DFT results

[r2SCAN+rVV10//rev-vdW-DF2] W(CH3)3 adsorbed on W(110) (remark: the same calculation in rev-vdW-DF2 missed its lab check): formation energy referenced to solid W and gas-phase CH4 and H2 = 1.41 eV
[DFT-HSE06] N_O defect in melt-quenched amorphous InGaZnO4 (quench rate: 270 K/ps), O site, original bond lengths Ga–O 1.84 Å, Zn–O 2.05 and 2.18 Å, In–O 2.14 Å, EF at the CBM, referenced to ½N2 and ½O2 (remark: a learned potential made the glass; not checked against measurements, and a related check on crystals missed; a single hole may be bound too weakly; one site in one model): formation energy in charge state 0 = 4.93 eV
[RPBE//rev-vdW-DF2] H* on Mo(110) with 8.0 pre-adsorbed O* per nm², in-plane cell area 1.12 nm² (remark: the same calculation in rev-vdW-DF2 missed its lab check on clean surfaces): E_form (ref. H2(g)) = -0.29 eV, change in E_ads with respect to the pristine surface (positive = less strongly bound) = 0.29 eV
[optB88-vdW//rev-vdW-DF2] SiH2F adsorbed on Ru(0001) (remark: the same calculation in rev-vdW-DF2 missed its lab check; some starts fell apart, so it may be short-lived): formation energy referenced to gas-phase HF, SiH4 and H2 = -3.44 eV
[DFT-r2SCAN] one added water molecule (whole or as two hydroxyls) in amorphous In-Ga-Zn oxide (In:Ga:Zn = 3:2:1), at a site beside a void where it rests at charge 0 as two hydroxyls, with O bonded to Ga at 1.92 Å, In at 2.19 Å, In at 2.40 Å, and O bonded to In at 2.07 Å, In at 2.13 Å, Fermi level at the conduction band minimum, against water vapour (remark: a learned potential made the glass; not checked against measurements, and a related check on crystals missed; without dispersion; one site in one model): formation energy in charge state 0 = -1.51 eV
[r2SCAN+rVV10//rev-vdW-DF2] Al(acac) adsorbed on Al-terminated θ-CuAl2(001) precovered with 10.9 O per nm², 1.46 nm² cell, acac: acetylacetonate (remark: the same calculation in rev-vdW-DF2 missed its lab check on clean surfaces; the surface itself rearranges; the layer rearranges into a lower form than its reference; may include a further rebuilding of the surface): E_form using solid Al and CH4, H2O and H2 gases as references = 2.81 eV, change in E_ads with respect to the pristine surface (positive = less strongly bound) = -0.86 eV
[DD-PBE0] one N atom replacing one O atom in amorphous In-Zn oxide (In:Zn atomic ratio 1:5), n-type limit (EF at the CBM), ½N2 and ½O2 reservoirs, O site with pre-defect bonds to Zn of 1.94, 1.96, 1.96 and 2.03 Å (remark: a learned potential made the glass; not checked against measurements, and a related check on crystals missed; a single hole may be bound too weakly; one site in one model): formation energy in charge state 0 = 4.95 eV
[rev-vdW-DF2] Rh(C2H4)2Cp adsorbed on Rh(111) precovered with 1.9 (Cp) per nm², in-plane cell area 1.57 nm² (remark: this method missed its lab check on clean surfaces): formation energy (against Rh(C2H4)2Cp(g)) = -0.98 eV, change in E_ads with respect to the pristine surface (positive = less strongly bound) = 0.43 eV